Formula & Space group & System & Method & Remark & Result \\
\hline
TiGa2 & I4_1/amd, No. 141 & - & HSEsol & - & N(E) within ~0.4 eV of E_F 0.297 states/eV per atom \\
LuScS2Br2 & - & neutral Lu vacancy in a sheet, 36-atom cell & BEEF-vdW & doubtful & workfunction 7.10 eV \\
Al3In9P2Sb10 & Cm, No. 8 & - & r2SCAN & - & electron band mass 0.04 m0 \\
Hf2NiSi2 & P4/mbm, No. 127 & (100) face, 6.1 Å thick & HSE06 & - & theoretical energy gap 0.17 eV \\
SiN2 & Pa-3 & Cu substituting for Si, 1 in 8 & vdW-DF2 & - & substitutional energy 4.66 eV \\
ilmenite NiTiO3 & R-3 & V substituting for Ni, 1 in 8 & BEEF-vdW & doubtful: the moment doesn't fit the electron count, so bands are partly filled on this k-mesh & theoretical largest eigenvalue gap in the neighborhood of the Fermi level 1.044 eV; theoretical electronic gap between occupied and empty levels 0.000 eV \\
wolframite-type scandium tantalate & P2/c, No. 13 & oxygen-site silicon (Si_O) (next to 2 Sc and 1 Ta), 1 in every 16 substituted & PBEsol & - & theoretical largest eigenvalue gap in the neighborhood of the Fermi level 1.617 eV; theoretical electronic gap between occupied and empty levels 0.444 eV \\
KPbF2Br & Cmcm, No. 63 & - & optB86b-vdW & - & theoretical energy gap 3.96 eV \\
NbWMn4 & F-43m, No. 216 & tungsten-site zirconium (Zr_W), 1 in every 4 substituted & PBEsol & doubtful & net spin magnetic moment per cell 3.594 μ_B \\
Li2BaMnV2O8 & P-3, No. 147 & neutral lithium vacancy (Vac_Li), 42-site supercell, all Δμ = 0 relative to the elemental phases & r2SCAN+rVV10 & doubtful: it includes the strain energy of another functional's geometry & formation enthalpy 3.42 eV \\
Y4AsTe3 & I4/mmm, No. 139 & (100) face, 9.0 Å thick & rev-vdW-DF2 & doubtful & N(E) within ~0.2 eV of E_F 0.461 states/eV per atom \\
WIr2Ga & P4/mmm, No. 123 & (110) face, 8.0 Å thick & r2SCAN+SOC & - & workfunction 4.83 eV \\
ScFe2SnO6 & R3 & Sb substituting for Sn, 1 in 4 & HSE06 & doubtful: it includes the strain energy of another functional's geometry & substitutional energy 1.78 eV \\
Ga6AlSb7 & Cm, No. 8 & - & PBEsol & - & a 7.500 angstrom; b-axis length 4.330 angstrom; c lattice constant 24.81 angstrom \\
In4Sn2GaBi & P-4m2 & - & LDA & - & N(E) within ~0.4 eV of E_F 0.483 states/eV per atom \\
Rb2NaMnO4 & P2_1/m, No. 11 & (010) face, 11.9 Å thick & HSEsol & - & largest local magnetic moment (spin contribution) 1.632 μ_B \\
CoVO4 & C2/m, No. 12 & vanadium-site titanium (Ti_V), 1 in every 6 substituted & r2SCAN+rVV10 & - & net spin magnetic moment per cell 1 μ_B; largest local magnetic moment (spin contribution) 0.725 μ_B \\
pyrite-type palladium pernitride & - & palladium-site indium (In_Pd), 1 in every 8 substituted & HSE06 & - & theoretical electronic gap between occupied and empty levels 0.000 eV \\
Zr3TiSe2Te6 & P2/m, No. 10 & two-dimensional crystal, 1L & HSE06+D3(BJ) & doubtful: it includes the strain energy of another functional's geometry & enthalpy of formation -0.90 eV per atom \\
Ba3AlN3 & P6_3/m, No. 176 & neutral aluminum vacancy (V_Al), 42-atom host supercell & MS0 & - & net spin magnetic moment per cell 3.002 μ_B; largest local magnetic moment (spin contribution) 0.545 μ_B \\
In2Ga2P3As & P3m1, No. 156 & (11-20) face, 10.1 Å thick & r2SCAN+D3(BJ) & - & CBM depth below vacuum 3.74 eV \\
SrCaNiZn & R3m, No. 160 & neutral calcium on the zinc site (Ca_Zn), 28-site supercell, all Δμ = 0 relative to the elemental phases & HSE06 & doubtful: it includes the strain energy of another functional's geometry & formation enthalpy 1.65 eV \\
AuCu5 & P-62m & neutral Cu vacancy (next to 3 Au and 9 Cu), 36-atom cell & optB88-vdW & - & N(E) within ~0.4 eV of E_F 0.298 states/eV per atom \\
In4GeS3 & Pmmn & (100) surface, 8.3 Å film & PBEsol & - & workfunction 4.03 eV \\